Task: estimate the Boltzmann equation in r2SCAN+U result for ZnCoFe4O8 in F-43m, No. 216 (remark: without scattering by spins).
Answer: κL,max/κL,min at 300 K from the r²SCAN+U phonon BTE 1.00, lattice thermal conductivity along the least conductive direction at 300 K (BTE, r2SCAN+U) 21.39 W/(m·K), r2SCAN+U BTE lattice thermal conductivity κ_lat at 300 K, averaged over x, y and z 21.39 W/(m·K) and κl,avg at T = 300 K and grain size d = 50 nm from r²SCAN+U 6.6 W/(m·K)

Q: What does Boltzmann equation in r2SCAN+U give for LiVSiO4 in Cmcm, No. 63 (remark: without scattering by spins)?
A: The κL,max/κL,min at 300 K from the r²SCAN+U phonon BTE is 1.06, the lattice thermal conductivity along the least conductive direction at 300 K (BTE, r2SCAN+U) is 17.90 W/(m·K) and the r2SCAN+U BTE lattice thermal conductivity κ_lat at 300 K, averaged over x, y and z is 18.36 W/(m·K).

Q: What does Boltzmann equation in r2SCAN+U give for Ba2NiUO6 in Fm-3m, No. 225 (remark: without scattering by spins)?
A: The κL,max/κL,min at 300 K from the r²SCAN+U phonon BTE is 1.00, the lattice thermal conductivity along the least conductive direction at 300 K (BTE, r2SCAN+U) is 4.58 W/(m·K) and the average κ_lat (r2SCAN+U, 300 K) is 4.58 W/(m·K).

Q: What does Boltzmann equation in r2SCAN+U give for CaV4O9 in P4/n, No. 85 (remark: without scattering by spins)?
A: The κL,max/κL,min at 300 K from the r²SCAN+U phonon BTE is 2.36, the lattice thermal conductivity along the least conductive direction at 300 K (BTE, r2SCAN+U) is 4.39 W/(m·K) and the average κ_lat (r2SCAN+U, 300 K) is 8.37 W/(m·K).

Q: What does Boltzmann equation in r2SCAN+U give for BaMnTeO6 in P312, No. 149 (remark: without scattering by spins)?
A: The κL,max/κL,min at 300 K from the r²SCAN+U phonon BTE is 2.08, the lattice thermal conductivity along the least conductive direction at 300 K (BTE, r2SCAN+U) is 4.71 W/(m·K) and the r2SCAN+U BTE lattice thermal conductivity κ_lat at 300 K, averaged over x, y and z is 8.10 W/(m·K).

Q: What does Boltzmann equation in r2SCAN+U give for monoclinic CuMnO2 (remark: without scattering by spins)?
A: The κL,max/κL,min at 300 K from the r²SCAN+U phonon BTE is 2.93, the lattice thermal conductivity along the least conductive direction at 300 K (BTE, r2SCAN+U) is 10.40 W/(m·K), the r2SCAN+U BTE lattice thermal conductivity κ_lat at 300 K, averaged over x, y and z is 23.19 W/(m·K) and the κl,avg at T = 300 K and grain size d = 20 nm from r²SCAN+U is 7.45 W/(m·K).

Q: What does Boltzmann equation in r2SCAN+U give for Ni2Te3O8 in C2/c, No. 15 (remark: without scattering by spins)?
A: The κL,max/κL,min at 300 K from the r²SCAN+U phonon BTE is 1.28, the lattice thermal conductivity along the least conductive direction at 300 K (r2SCAN+U) is 3.34 W/(m·K) and the r2SCAN+U BTE lattice thermal conductivity κ_lat at 300 K, averaged over x, y and z is 3.68 W/(m·K).

Q: What does Boltzmann equation in r2SCAN+U give for PbVO3 in P4mm, No. 99 (remark: without scattering by spins)?
A: The κL,max/κL,min at 300 K from the r²SCAN+U phonon BTE is 1.68, the lattice thermal conductivity along the least conductive direction at 300 K (BTE, r2SCAN+U) is 7.83 W/(m·K) and the average κ_lat (r2SCAN+U, 300 K) is 11.37 W/(m·K).

Q: What does Boltzmann equation in r2SCAN+U give for double perovskite Sr2NiMoO6 in I4/m, No. 87 (remark: without scattering by spins)?
A: The κL,max/κL,min at 300 K from the r²SCAN+U phonon BTE is 1.16, the lattice thermal conductivity along the least conductive direction at 300 K (BTE, r2SCAN+U) is 2.43 W/(m·K) and the average κ_lat (r2SCAN+U, 300 K) is 2.56 W/(m·K).

Task: estimate the Boltzmann equation in r2SCAN+U result for NiAu2GeO4 in P2/m, No. 10 (remark: without scattering by spins).
Answer: κL,max/κL,min at 300 K from the r²SCAN+U phonon BTE 1.62, lattice thermal conductivity along the least conductive direction at 300 K (BTE, r2SCAN+U) 14.72 W/(m·K) and average κ_lat (r2SCAN+U, 300 K) 19.16 W/(m·K)

Q: What does Boltzmann equation in r2SCAN+U give for Li3Ni4SbO8 in C2/m, No. 12 (remark: without scattering by spins)?
A: The κL,max/κL,min at 300 K from the r²SCAN+U phonon BTE is 1.53, the lattice thermal conductivity along the least conductive direction at 300 K (BTE, r2SCAN+U) is 3.09 W/(m·K) and the r2SCAN+U BTE lattice thermal conductivity κ_lat at 300 K, averaged over x, y and z is 3.86 W/(m·K).

Q: What does Boltzmann equation in r2SCAN+U give for LiNbO3-type MnTiO3 (remark: without scattering by spins)?
A: The κL,max/κL,min at 300 K from the r²SCAN+U phonon BTE is 1.02, the lattice thermal conductivity along the least conductive direction at 300 K (BTE, r2SCAN+U) is 7.40 W/(m·K) and the average κ_lat (r2SCAN+U, 300 K) is 7.50 W/(m·K).